Crystal  Symmetry  System  Method  Result
Cs<sub>4</sub>Te<sub>2</sub>Se<sub>3</sub>S  No. 6  (10-1) facet  r2SCAN+rVV10  specific surface energy 0.24 J m⁻²
Tl<sub>3</sub>InSb<sub>2</sub>Te<sub>2</sub>Se<sub>4</sub>  No. 156  -  HSE06  calculated bandgap 0.23 eV